With HSE06 on r2SCAN+rVV10 geometries, we obtain for Be-Zr co-doped h-BN-like GaN (4.17% Be, 4.17% Zr of cation sites), constrained to be planar (relaxed lattice parameters and positions (zero stress), one Ga₄₄Be₂Zr₂N₄₈ SQS, no configurational averaging) (remark: not checked against measurements) a total energy difference with respect to the wurtzite phase of 427.6 meV per formula unit.